Computed values

Within DFT-HSE06, a thin (0001)-oriented layer of MgAg₃Zn₃ (about 9 Å thick (on the ordered crystal's own axes)) is found to have a calculated band gap of 0.00 eV.

The neutral Ga self-interstitial in In₃GaPSb₃ (space group R3m, No. 160) (32-atom cell) was studied in DFT-HSE06, where its D(E) averaged from about 0.4 eV below to about 0.4 eV above EF equals 0.132 states/eV per atom.

Within MACE-MPA-0 (machine-learned potential), Fe₂CoPtNi₂ (space group P4mm, No. 99) (remark: without LO-TO splitting) is found to have a maximum zone-center phonon frequency (no LO-TO splitting) of 231 cm⁻¹.

Within HISS, Hf₂TiIrO₈(100) surface (space group Cmm2, No. 35) (10.0 Å film) is found to have a net magnetization of 0.08 Bohr magnetons per atom.